Calculated properties

InBN2 (space group C2/m) by rVV10 → average nearest-neighbor distance at the 3-coordinate In site 2.118 Å